formula, space group, system, theory, ionization energy [eV]
In₁₄AlSb₃As₁₂(120), I4̄, -, DFT (r2SCAN), 5.04
B4AsP3, P63mc, (10-10) surface, r2SCAN+rVV10, 5.07
Ce₂Ac₂O₇(110), Fd3̄m, -, r2SCAN+rVV10, 4.89
ordered InSb₀.₅As₀.₅(110), I4̄2d, -, r2SCAN+rVV10, 4.93
Ge5Nb12SiTe24, P-1, (100) surface, r2SCAN+rVV10, 4.59
Sb₃Te₂S₂(101̄), C2/m, -, r2SCAN+rVV10, 4.54
ordered In₀.₈₇₅Al₀.₁₂₅As(102), C2, -, r2SCAN+rVV10, 5.17
ilmenite-type ZnTiO3, R-3, (0001) surface, DFT (r2SCAN), 6.59
ordered In₀.₂₅Al₀.₇₅N(010), Pmn2₁, -, DFT (r2SCAN), 5.35
LuAuS₂(011̄2), R3̄m, -, DFT (r2SCAN), 5.91
LuAsO₄(100), I4₁/amd, -, DFT (r2SCAN), 7.87
Pb2HfO6, Pbcn, (311) surface, DFT (r2SCAN), 7.28
Sr₂ZnO₃(101̄), C2/c, -, DFT (r2SCAN), 3.90
MgSc₂Ga₂O₇(101̄0), P6₃mc, -, DFT (r2SCAN), 5.74
Y₂Te₃O₁₂(100), Pbcn, -, DFT (r2SCAN), 7.91
ordered Mg₀.₅Zn₀.₅O(110), I4̄2d, -, DFT (r2SCAN), 5.77